DFT results

[HSE06@PBE] orthorhombic LiC (Immm, No. 71), P = 8 GPa: theoretical bandgap = 4.22 eV
[B3LYP] wurtzite ZnSe (P63mc, No. 186): theoretical bandgap = 2.81 eV; vs experiment: band gap = 2.8 eV (wurtzite, 0 K, direct)